Simulation summary

MgSc2Se4 (P2_1/c, No. 14), ion: Mg, by: vacancy, directions: 1 / a learned potential (on structures that it relaxed and DFT didn't) / migration barrier for Mg by vacancies along the easiest path, by a learned potential 0.55 eV